- CaB2C4 (space group I4/mmm, No. 139): r2SCAN enthalpy of formation 0.13 eV per atom
- MgCrVO4 (space group P4122): r²SCAN+U enthalpy of formation -2.66 eV per atom
- Rb2O2 (space group Cmce): r2SCAN enthalpy of formation -1.12 eV per atom; vs experiment: Rb2O2 (Immm): formation enthalpy = -472 kJ/mol, or -1.223 eV/atom (298 K)
- SiO2 (space group Ima2, No. 46): r²SCAN0 enthalpy of formation -3.09 eV per atom; vs experiment: SiO2 (low quartz, P3121): formation enthalpy = -910.86 kJ/mol (298.15 K, fluorine combustion calorimetry)
- RbNiSnO4 (space group P21/m): r2SCAN enthalpy of formation -1.55 eV per atom
- Na4NiO4 (space group P-1): r2SCAN enthalpy of formation -1.34 eV per atom
- sodium vanadium fluoride NaV2F6 (space group P42nm, No. 102): r²SCAN+U enthalpy of formation -3.12 eV per atom
- Fe3Li5Si2O10 (space group C2, No. 5): r²SCAN+U enthalpy of formation -2.27 eV per atom
- Li-Eu-Bi compound Li3EuBi2 (space group P-3m1, No. 164): r2SCAN enthalpy of formation -0.77 eV per atom
- silver rhenium sulfide AgReS4 (space group I222, No. 23): r²SCAN+rVV10 enthalpy of formation -0.17 eV per atom
- Ag2TaNbO6 (space group R3): r²SCANh enthalpy of formation -2.17 eV per atom
- TlBiO2 (space group P21/m): r²SCAN+rVV10 enthalpy of formation -1.07 eV per atom
- BeLi2TeBr2 (space group R3m, No. 160): r2SCAN enthalpy of formation -1.28 eV per atom
- Mg(ClO4)2 (space group R-3): r2SCAN enthalpy of formation -0.53 eV per atom; vs experiment: Mg(ClO4)2 (P21/c): formation enthalpy = -588.3 kJ/mol (298 K)
- rubidium thallium chromium fluoride Rb2TlCrF6 (space group Fm-3m, No. 225): r²SCAN+U enthalpy of formation -2.87 eV per atom
- Li2YInO4 (space group I-4m2): r2SCAN enthalpy of formation -2.52 eV per atom